Q: What does DFT (LDA) give for CrMn3Te8 (space group No. 166) (remark: doubtful: it includes the strain energy of another functional's geometry)?
A: The formation energy is -0.01 eV per atom.

Task: estimate the PET-MAD-S 1.6 (machine-learned potential) result for TiPd2In (space group No. 194).
Answer: formation energy -0.54 eV per atom

Q: What does DFT-PBEsol give for RuCo2Cu (space group No. 119) (remark: doubtful)?
A: The formation energy is 0.26 eV per atom.

Q: What does r2SCAN+D3(BJ)+SOC give for AgAuPdSn (space group No. 156) (remark: doubtful: it includes the strain energy of another functional's geometry)?
A: The formation energy is -0.03 eV per atom.

Q: What does DFT-PBEsol give for Rb2SnBrCl5 (space group I4mm)?
A: The formation energy is -1.53 eV per atom.

Q: What does DFT (LDA) give for W2Co3CuNi2 (space group No. 5) (remark: doubtful: it includes the strain energy of another functional's geometry)?
A: The formation energy is -0.02 eV per atom.

Q: What does DFT-PBEsol give for Ti6BSb2 (space group P-62m)?
A: The formation energy is -0.59 eV per atom.

Q: What does DFT-PBEsol give for Sr2SnO4 (space group No. 64)?
A: The formation energy is -2.51 eV per atom.

Q: What does r2SCAN+rVV10 give for Ni4CuSe8 (space group No. 216)?
A: The formation energy is -0.33 eV per atom.

Task: estimate the revTPSS result for Pd3Si4 (space group No. 12) (remark: doubtful: it includes the strain energy of another functional's geometry).
Answer: formation energy -0.36 eV per atom

Q: What does DFT-HSE06 give for TaIr (space group P4/mmm) (remark: doubtful: it includes the strain energy of another functional's geometry)?
A: The formation energy is -0.72 eV per atom.

Q: What does DFT (LDA) give for CsRbAg6Te4 (space group No. 12) (remark: doubtful: it includes the strain energy of another functional's geometry)?
A: The formation energy is -0.20 eV per atom.

Q: What does MACE-MPA-0 (machine-learned potential) give for Ag4MnCoAl2S8 (space group No. 5)?
A: The formation energy is -0.48 eV per atom.

Task: estimate the DFT-HSE06 result for Pd7Cu4Ga (space group No. 164) (remark: doubtful: it includes the strain energy of another functional's geometry).
Answer: formation energy -0.33 eV per atom

Q: What does WC give for Ga2Al6N6AsP (space group Cm) (remark: doubtful: it includes the strain energy of another functional's geometry)?
A: The formation energy is -0.93 eV per atom.

Task: estimate the SevenNet-0 (machine-learned potential) result for Ni6Cu2SnPb11 (space group Pm).
Answer: formation energy 0.06 eV per atom

Task: estimate the r2SCAN+rVV10 result for Sn3Ge4C (space group No. 156).
Answer: formation energy 0.37 eV per atom

Task: estimate the mBEEF result for NiV2O6 (space group Amm2) (remark: doubtful: it includes the strain energy of another functional's geometry).
Answer: formation energy -2.18 eV per atom

Q: What does rMS-RPBEl give for Cs2IrCl4Br2 (space group I4/mmm) (remark: doubtful: it includes the strain energy of another functional's geometry)?
A: The formation energy is -1.04 eV per atom.

Q: What does DFT-PBEsol give for MgHf2Ni2 (space group P4/mbm)?
A: The formation energy is -0.38 eV per atom.

Q: What does vdW-DF-C09 give for YPt2Cu2 (space group No. 139) (remark: doubtful: it includes the strain energy of another functional's geometry)?
A: The formation energy is -0.53 eV per atom.

Q: What does r2SCAN+D3(BJ) give for Hf3O (space group P6322) (remark: doubtful: it includes the strain energy of another functional's geometry)?
A: The formation energy is -1.48 eV per atom.

Q: What does DFT-HSE06 give for V6WO12 (space group No. 148) (remark: doubtful: it includes the strain energy of another functional's geometry)?
A: The formation energy is -2.60 eV per atom.

Q: What does SOGGA give for La2RhAs2 (space group No. 194) (remark: doubtful: it includes the strain energy of another functional's geometry)?
A: The formation energy is -1.21 eV per atom.

Task: estimate the DFT-r2SCAN result for CoNi2 (space group No. 15).
Answer: formation energy -0.01 eV per atom

Q: What does DFT-HSE06 give for Cu2HgGeSTe3 (space group Cm) (remark: doubtful: it includes the strain energy of another functional's geometry)?
A: The formation energy is -0.25 eV per atom.

Q: What does revTPSS give for Mg2TiSiN4 (space group No. 31)?
A: The formation energy is -1.20 eV per atom.

Task: estimate the rVV10 result for a sheet of InGa3Se4 (space group Cm) (1 layer).
Answer: formation energy -0.46 eV per atom

Task: estimate the PET-OMat-S+D3(BJ) (machine-learned potential) result for Bi2In2Sb2Se9 (space group No. 12).
Answer: formation energy -0.39 eV per atom

Task: estimate the DFT-r2SCAN result for Ru2Rh3Pt4 (space group C2/m).
Answer: formation energy -0.03 eV per atom

Task: estimate the r2SCAN+SOC result for In7AlP8 (space group No. 42).
Answer: formation energy -0.42 eV per atom

Task: estimate the DFT-HSE06 result for MgZnTe2 (space group Pmn21).
Answer: formation energy -0.81 eV per atom